Simulation summary

Formula; Method; Remark; Result
silicon-selenium glass (17 at.% Si and 83 at.% Se); HSE06 hybrid DFT; a learned potential made the glass; calculated gap without tail states 2.53 eV
Si15.1Mg14.3B10.4O60.2 glass; r2SCAN with HSE06's shift; a learned potential made the glass; "calculated E_Tauc 6.32 eV; refractive index (633 nm) 1.554"